Computed values

crystal & symmetry & case & theory & remark & result \\
\hline
CsHg$_{2}$GaSe$_{4}$ & I222 & - & SCAN+rVV10 & doubtful & hole effective mass m$_{h}$* harmonically averaged over directions 1.353 mₑ \\
Mg$_{2}$Pb$_{2}$SnS$_{5}$ & R3m & - & r2SCAN & - & hole effective mass m$_{h}$* harmonically averaged over directions 0.314 mₑ \\
In$_{2}$Te$_{5}$ (diindium pentatelluride) & I4/m & - & rSCAN & - & calculated E$_{g}$ 1.3 eV \\
InNiSe$_{2}$ & P$\bar{6}$m2 & - & r2SCAN & doubtful & DOS within ~0.4 eV of E$_{F}$ 0.731 states/eV per atom \\
Y$_{3}$AuZn$_{2}$ & P$\bar{3}$m1 & - & HSE12s & - & cell volume per atom 23 Å³/atom \\
trigonal FeBaSeO6 & P312, trigonal & cell parameters taken from BaFeTeO6 & r2SCAN & doubtful: the run may have ended in a false, metastable or unconverged electronic or spin state; without LO-TO splitting & maximum zone-center phonon frequency (no LO-TO splitting) 793 cm-1 \\
La$_{2}$O$_{2}$Te (lanthanum oxytelluride) & P$\bar{3}$m1 & - & PBEsol+SOC & - & hole effective mass m$_{h}$* harmonically averaged over directions 0.486 mₑ \\
Zr$_{5}$Co & P4/mmm & - & LDA (VWN) & - & DOS within ~0.2 eV of E$_{F}$ 1.121 states/eV per atom \\
MgZr2O5 & Cmcm & - & rigid-ion Morse (force field) & - & bulk modulus B 162 GPa \\
ordered Ga$_{0.2}$In$_{0.8}$P$_{0.4}$As$_{0.6}$ & I$\bar{4}$m2 & - & r2SCAN & - & softest optical mode frequency at q = 0 (negative if unstable) 46.25 cm-1 \\
SnSi$_{6}$C & Cm & - & PBEsol & - & modulus of rigidity (Hill average) 52.46 GPa; Hill-averaged Young's modulus 133.4 GPa; isotropic Poisson ratio (VRH) 0.271; aggregate compressional wave velocity V$_{P}$ 7.015 km s⁻¹; isotropic aggregate V$_{S}$ 3.930 km s⁻¹; θ$_{D}$ from the mean sound velocity 494.3 K \\
ordered Ca$_{2}$BO$_{3}$Br$_{0.5}$Cl$_{0.5}$ & P3m1 & - & PBEsol & - & static ε$_{r}$ 15 \\